First-principles data

formula & symmetry & system & theory & remark & result \\
\hline
Rh₂Co₅ & R-3m & - & GGA-PBEsol & doubtful & spin polarization near the Fermi level -30.48 % \\
TiRuRhZn & F-43m & - & GGA-PBEsol & - & formation enthalpy -0.55 eV per atom \\
TiRuCoGe & F-43m & - & GGA-PBEsol & - & C12 200.9 GPa; C44 101.1 GPa; largest atomic spin magnetic moment 0.822 μB; ν_VRH 0.363; aggregate compressional wave velocity V_P 5.931 km/s; polycrystalline shear wave velocity 2.751 km/s \\
In5Ga3As8 & Pm & neutral Ga-on-In antisite (site 2 of 5), 32-atom cell & r²SCAN & - & mean radial shift ⟨Δr⟩ of the defect's first neighbours (negative if inward) -0.125 angstrom; maximum atomic displacement in the host lattice 0.152 angstrom \\
NaNiSO₄F & C2/c & V_{F}[0], 32-atom simulation cell & HSEsol & not the ground state; doubtful & calculated widest band gap in the vicinity of the Fermi level 2.436 eV \\
PtPdAgB & R3m & - & r2SCAN+SOC & doubtful: it includes the strain energy of another functional's geometry & formation enthalpy -0.14 eV per atom \\
MgMn₂Rh₃ & P4/mmm & (101) slab, film thickness 11.4 Å & LDA & doubtful: it includes the strain energy of another functional's geometry & specific surface energy 2.46 J m⁻² \\
Pt2PdCu3 & P4/mmm & - & r²SCAN & - & D(E) averaged from about 0.4 eV below to about 0.4 eV above E_F 0.977 states/eV per atom \\
Ti₃MoRh₂ & P4/mmm & (110) slab, film thickness 4.4 Å & GGA-PBEsol & - & WF 4.42 eV \\
Hf₃Zr₇Ga₃Sb₃ & P-62m & Zr_{Hf}[0], 32-atom simulation cell & SG4 & - & D(E) averaged from about 0.4 eV below to about 0.4 eV above E_F 0.619 states/eV per atom \\
Pb₂HgS₃ & C2/m & - & GGA-PBEsol & doubtful & hole effective mass (harmonic mean over directions) 0.395 m0 \\
W₄MoO₁₂ & I4/mmm & V_{W}[0], 34-atom simulation cell & HSE & - & D(E) averaged from about 0.4 eV below to about 0.4 eV above E_F 0.141 states/eV per atom; spin polarization near the Fermi level 6.62 %; largest atomic spin magnetic moment 1.475 μB \\
Nb₄Co₅Ni₃ & Pm & - & GGA-PBEsol & - & V/N 12.3 Å³ per atom \\
alpha-Sn & Fd-3m & Hf substituting for Sn, 1 in 32 & GGA-PBEsol & - & D(E) averaged from about 0.4 eV below to about 0.4 eV above E_F 0.152 states/eV per atom \\
ScHf4Zn5 & P4/mmm & (101) surface, 9.6 Å film & r²SCAN & - & D(E) averaged from about 0.2 eV below to about 0.2 eV above E_F 0.838 states/eV per atom \\
Zr3Ti2S10 & C2/m & sheet, 1 layer & LDA & - & EA 5.87 eV \\
Sc₄PtNi₂Au & R-3m & (11-20) slab, film thickness 11.4 Å & HSE & - & calculated band gap E_g 0.00 eV \\
InS & Pnnm & Zn_{S}, 1-in-16 replacement & GGA-PBEsol & - & substitutional energy 2.54 eV \\
Cd2Hg3Se2Te3 & Cm & - & mBEEF & - & V/N 32.8 Å³ per atom \\
LiLa2FeO6 & R-3 & - & r2SCANh & not the ground state & calculated widest band gap in the vicinity of the Fermi level 2.169 eV; calculated highest occupied to lowest unoccupied eigenvalue gap 2.169 eV; largest atomic spin magnetic moment 2.709 μB \\
Cd2Zn3SSe4 & R3m & Mg substituting for Cd (next to 3 S and 1 Se), 1 in 8 & HSE & - & substitutional energy -1.49 eV \\
SrHf₁₄Si₉ & C2/m & intermediate pair & r²SCAN & - & shortest Sr···Sr pair distance d_min 4.476 angstrom \\
CoPdGe₂Si₂ & R3m & - & r²SCAN & - & a 3.951 angstrom; c 20.16 angstrom; crystal density 6.704 g/cm3; average nearest-neighbor distance 2.377 angstrom; shortest interatomic distance 2.315 angstrom \\
AgGaTeSe & I2₁2₁2₁ & - & HSE & doubtful: it includes the strain energy of another functional's geometry & mixing energy relative to AgGaTe₂ and AgGaSe₂ in the P-4m2 structure 8.049 meV per atom \\
C15 YbIr₂ & - & Sc_{Yb}, 1-in-8 replacement & HSE & - & D(E) averaged from about 0.4 eV below to about 0.4 eV above E_F 0.439 states/eV per atom \\
SrPdZnSn₂ & P4/nmm & (100) slab, film thickness 4.5 Å & HSE & - & calculated band gap E_g 0.00 eV \\
D88 Zr₅Si₃ & - & Ca_{Zr} (8-fold site), Ca doping level: 5% & r²SCAN & - & D(E) averaged from about 0.4 eV below to about 0.4 eV above E_F 0.508 states/eV per atom \\
BaAlGeF & P4/nmm & neutral F vacancy, 32-atom cell, from the pure elements & SevenNet-0 (machine-learned potential) & - & formation energy E_f 5.27 eV \\
Y₃Pd₁₂In & P4/mmm & - & GGA-PBEsol & - & D(E) averaged from about 0.4 eV below to about 0.4 eV above E_F 0.646 states/eV per atom \\
Zn2SSe & Pmc21 & neutral Se vacancy (site 2 of 2), 32-atom cell & r²SCAN & - & mean radial shift ⟨Δr⟩ of the defect's first neighbours (negative if inward) -0.250 angstrom; maximum atomic displacement in the host lattice 0.675 angstrom \\
cubic Rb₂PdI₆ & - & (111) slab, film thickness 19.1 Å & r²SCAN & - & average nearest-neighbor distance 2.975 angstrom; slab thickness d between the centres of the outermost atoms 16.20 angstrom; shortest interatomic distance 2.704 angstrom \\
ScPd3Au3 & R-3 & (10-11) surface, 11.8 Å film & LDA & - & WF 4.72 eV \\